First-principles data

tetragonal Cr4MoV5 (P4/mmm) by DFT-r2SCAN → plasma frequency 5.07 eV, rms Fermi velocity 3.82 ×10⁵ m/s, resistivity times mean free path 7.88 ×10⁻¹⁶ Ω m², lowest plasma frequency 2.88 eV, highest plasma frequency 5.87 eV, resistivity times mean free path along best axis 5.84 ×10⁻¹⁶ Ω m²
Hf6FeZn5 (Immm) by DFT-r2SCAN → plasma frequency 2.16 eV, rms Fermi velocity 2.48 ×10⁵ m/s, resistivity times mean free path 28.7 ×10⁻¹⁶ Ω m², lowest plasma frequency 1.91 eV, highest plasma frequency 2.35 eV, resistivity times mean free path along best axis 23.9 ×10⁻¹⁶ Ω m²
tetragonal Al2Ir3Sc (P4/mmm) by DFT-r2SCAN → plasma frequency 4.10 eV, rms Fermi velocity 5.57 ×10⁵ m/s, resistivity times mean free path 20.2 ×10⁻¹⁶ Ω m², lowest plasma frequency 3.58 eV, highest plasma frequency 4.34 eV, resistivity times mean free path along best axis 16.9 ×10⁻¹⁶ Ω m²
monoclinic GaZnPt (Cm) by DFT-r2SCAN → plasma frequency 7.24 eV, rms Fermi velocity 9.80 ×10⁵ m/s, resistivity times mean free path 9.74 ×10⁻¹⁶ Ω m², lowest plasma frequency 6.29 eV, highest plasma frequency 7.89 eV, resistivity times mean free path along best axis 8.56 ×10⁻¹⁶ Ω m²
tetragonal Nb5Si2P (I4/mcm) by DFT-r2SCAN → plasma frequency 4.62 eV, rms Fermi velocity 5.07 ×10⁵ m/s, resistivity times mean free path 12.1 ×10⁻¹⁶ Ω m², lowest plasma frequency 4.48 eV, highest plasma frequency 4.89 eV, resistivity times mean free path along best axis 11.5 ×10⁻¹⁶ Ω m²
monoclinic CoHf2As (P21/m) by DFT-r2SCAN → plasma frequency 2.64 eV, rms Fermi velocity 2.99 ×10⁵ m/s, resistivity times mean free path 22.7 ×10⁻¹⁶ Ω m², lowest plasma frequency 2.22 eV, highest plasma frequency 3.06 eV, resistivity times mean free path along best axis 17.9 ×10⁻¹⁶ Ω m²
cubic Rh2GaSe4 (Fd-3m) by DFT-r2SCAN → plasma frequency 1.67 eV, rms Fermi velocity 3.64 ×10⁵ m/s, resistivity times mean free path 66.3 ×10⁻¹⁶ Ω m²
LaIn (P4/mmm) by DFT-r2SCAN → plasma frequency 3.53 eV, rms Fermi velocity 4.88 ×10⁵ m/s, resistivity times mean free path 23.3 ×10⁻¹⁶ Ω m², lowest plasma frequency 2.80 eV, highest plasma frequency 3.85 eV, resistivity times mean free path along best axis 19.6 ×10⁻¹⁶ Ω m²
orthorhombic ZrHfCuS4 (Imma) by DFT-r2SCAN → plasma frequency 3.25 eV, rms Fermi velocity 4.61 ×10⁵ m/s, resistivity times mean free path 22.2 ×10⁻¹⁶ Ω m², lowest plasma frequency 3.10 eV, highest plasma frequency 3.44 eV, resistivity times mean free path along best axis 20.6 ×10⁻¹⁶ Ω m²
triclinic IrAgO4 (P-1) by DFT-r2SCAN → plasma frequency 0.75 eV, rms Fermi velocity 1.10 ×10⁵ m/s, resistivity times mean free path 103 ×10⁻¹⁶ Ω m², lowest plasma frequency 0.61 eV, highest plasma frequency 0.90 eV, resistivity times mean free path along best axis 74.9 ×10⁻¹⁶ Ω m²
rhombohedral InY2Se (R-3m) by r2SCAN+rVV10 → plasma frequency 3.69 eV, rms Fermi velocity 5.73 ×10⁵ m/s, resistivity times mean free path 21.4 ×10⁻¹⁶ Ω m², lowest plasma frequency 3.51 eV, highest plasma frequency 3.78 eV, resistivity times mean free path along best axis 21.1 ×10⁻¹⁶ Ω m²
HoRuGa3 (Pm-3m) by DFT-r2SCAN → plasma frequency 3.58 eV, rms Fermi velocity 5.03 ×10⁵ m/s, resistivity times mean free path 20.7 ×10⁻¹⁶ Ω m²
rhombohedral uranium arsenide (R-3m) by DFT-r2SCAN → plasma frequency 2.70 eV, rms Fermi velocity 3.39 ×10⁵ m/s, resistivity times mean free path 29.1 ×10⁻¹⁶ Ω m², lowest plasma frequency 2.51 eV, highest plasma frequency 2.79 eV, resistivity times mean free path along best axis 27.5 ×10⁻¹⁶ Ω m²
tetragonal Ga2Sc5Ge (I4/mcm) by DFT-r2SCAN → plasma frequency 1.84 eV, rms Fermi velocity 1.99 ×10⁵ m/s, resistivity times mean free path 32.1 ×10⁻¹⁶ Ω m², lowest plasma frequency 1.77 eV, highest plasma frequency 1.87 eV, resistivity times mean free path along best axis 31.4 ×10⁻¹⁶ Ω m²
NiAuSn (F-43m) by DFT-r2SCAN → plasma frequency 7.66 eV, rms Fermi velocity 9.03 ×10⁵ m/s, resistivity times mean free path 7.61 ×10⁻¹⁶ Ω m²
cubic GaIrNiCo (F-43m) by DFT-r2SCAN → plasma frequency 5.11 eV, rms Fermi velocity 4.97 ×10⁵ m/s, resistivity times mean free path 12.6 ×10⁻¹⁶ Ω m², spin polarisation of current 84 %
rhombohedral HfMgAs2 (R-3m) by DFT-r2SCAN → plasma frequency 2.41 eV, rms Fermi velocity 5.55 ×10⁵ m/s, resistivity times mean free path 48.4 ×10⁻¹⁶ Ω m², lowest plasma frequency 2.07 eV, highest plasma frequency 2.56 eV, resistivity times mean free path along best axis 43.9 ×10⁻¹⁶ Ω m²
monoclinic Ru2La4Ca (P21/m) by DFT-r2SCAN → plasma frequency 1.70 eV, rms Fermi velocity 2.41 ×10⁵ m/s, resistivity times mean free path 43.6 ×10⁻¹⁶ Ω m², lowest plasma frequency 1.44 eV, highest plasma frequency 1.97 eV, resistivity times mean free path along best axis 35.7 ×10⁻¹⁶ Ω m²
tetragonal Au2Tb5Sb (I4/mcm) by DFT-r2SCAN → plasma frequency 2.29 eV, rms Fermi velocity 2.60 ×10⁵ m/s, resistivity times mean free path 25.9 ×10⁻¹⁶ Ω m², lowest plasma frequency 2.16 eV, highest plasma frequency 2.55 eV, resistivity times mean free path along best axis 22.4 ×10⁻¹⁶ Ω m²
orthorhombic Co2Mn (Cmcm) by DFT-r2SCAN → plasma frequency 5.25 eV, rms Fermi velocity 5.40 ×10⁵ m/s, resistivity times mean free path 11.6 ×10⁻¹⁶ Ω m², lowest plasma frequency 4.92 eV, highest plasma frequency 5.47 eV, resistivity times mean free path along best axis 10.7 ×10⁻¹⁶ Ω m²
monoclinic ZrHfMg2 (P21/m) by DFT-r2SCAN → plasma frequency 3.50 eV, rms Fermi velocity 3.90 ×10⁵ m/s, resistivity times mean free path 17.5 ×10⁻¹⁶ Ω m², lowest plasma frequency 2.60 eV, highest plasma frequency 3.92 eV, resistivity times mean free path along best axis 14.7 ×10⁻¹⁶ Ω m²
monoclinic FeMnSc2Ge2C (Cm) by DFT-r2SCAN → plasma frequency 2.02 eV, rms Fermi velocity 2.47 ×10⁵ m/s, resistivity times mean free path 31.1 ×10⁻¹⁶ Ω m², lowest plasma frequency 1.53 eV, highest plasma frequency 2.57 eV, resistivity times mean free path along best axis 19.9 ×10⁻¹⁶ Ω m²
SmH2 (Fm-3m) by DFT-r2SCAN → plasma frequency 4.50 eV, rms Fermi velocity 6.52 ×10⁵ m/s, resistivity times mean free path 16.0 ×10⁻¹⁶ Ω m²
orthorhombic Zn6PdTi (Amm2) by DFT-r2SCAN → plasma frequency 2.61 eV, rms Fermi velocity 3.46 ×10⁵ m/s, resistivity times mean free path 27.3 ×10⁻¹⁶ Ω m², lowest plasma frequency 2.17 eV, highest plasma frequency 2.94 eV, resistivity times mean free path along best axis 24.6 ×10⁻¹⁶ Ω m²
tetragonal AuPd9Zr2 (P4/mmm) by DFT-r2SCAN → plasma frequency 3.84 eV, rms Fermi velocity 5.79 ×10⁵ m/s, resistivity times mean free path 21.8 ×10⁻¹⁶ Ω m², lowest plasma frequency 1.87 eV, highest plasma frequency 4.52 eV, resistivity times mean free path along best axis 16.1 ×10⁻¹⁶ Ω m²
tetragonal Sn4CuRu (I4/mcm) by DFT-r2SCAN → plasma frequency 3.77 eV, rms Fermi velocity 5.03 ×10⁵ m/s, resistivity times mean free path 18.9 ×10⁻¹⁶ Ω m², lowest plasma frequency 3.54 eV, highest plasma frequency 4.20 eV, resistivity times mean free path along best axis 15.2 ×10⁻¹⁶ Ω m²
HfZr5P6 (C2/m) by DFT-r2SCAN → plasma frequency 5.93 eV, rms Fermi velocity 7.57 ×10⁵ m/s, resistivity times mean free path 11.2 ×10⁻¹⁶ Ω m², lowest plasma frequency 5.76 eV, highest plasma frequency 6.12 eV, resistivity times mean free path along best axis 10.6 ×10⁻¹⁶ Ω m²
tetragonal Ga2PtY5 (I4/mcm) by DFT-r2SCAN → plasma frequency 1.89 eV, rms Fermi velocity 2.17 ×10⁵ m/s, resistivity times mean free path 32.4 ×10⁻¹⁶ Ω m², lowest plasma frequency 1.49 eV, highest plasma frequency 2.06 eV, resistivity times mean free path along best axis 28.5 ×10⁻¹⁶ Ω m²
Zr4GaC2Bi (P-6m2) by DFT-r2SCAN → plasma frequency 4.09 eV, rms Fermi velocity 6.35 ×10⁵ m/s, resistivity times mean free path 19.3 ×10⁻¹⁶ Ω m², lowest plasma frequency 1.73 eV, highest plasma frequency 4.86 eV, resistivity times mean free path along best axis 13.9 ×10⁻¹⁶ Ω m²
tetragonal RhMo (P4/mmm) by DFT-r2SCAN → plasma frequency 7.49 eV, rms Fermi velocity 7.97 ×10⁵ m/s, resistivity times mean free path 7.25 ×10⁻¹⁶ Ω m², lowest plasma frequency 7.12 eV, highest plasma frequency 7.68 eV, resistivity times mean free path along best axis 6.99 ×10⁻¹⁶ Ω m²
Pt2NiSi (Fmmm) by DFT-r2SCAN → plasma frequency 2.46 eV, rms Fermi velocity 3.50 ×10⁵ m/s, resistivity times mean free path 29.6 ×10⁻¹⁶ Ω m², lowest plasma frequency 2.19 eV, highest plasma frequency 2.67 eV, resistivity times mean free path along best axis 25.0 ×10⁻¹⁶ Ω m²
rhombohedral Al12HfMg16 (R3m) by DFT-r2SCAN → plasma frequency 3.39 eV, rms Fermi velocity 4.86 ×10⁵ m/s, resistivity times mean free path 23.4 ×10⁻¹⁶ Ω m², lowest plasma frequency 3.32 eV, highest plasma frequency 3.43 eV, resistivity times mean free path along best axis 22.7 ×10⁻¹⁶ Ω m²